Crystal  System  Method  Remark  EB(O 1s) (adsorbate-free surface E_vac = 0, calibrated to one experimental line) [eV]  O 1s BE shift from the substrate signal [eV]
bare monoclinic HfO2(001)  surface O atom (bonded to 2 Hf, and to Ga of the adsorbate; level with the adsorbate-free surface's top heavy atom) beside intact adsorbed GaEt3, coverage 0.95 per nm²  PBEsol ΔSCF on r2SCAN+rVV10 geometries  its lab check passed, but had no case like this; the surface is metastable, as it has a lower form  535.79  -0.39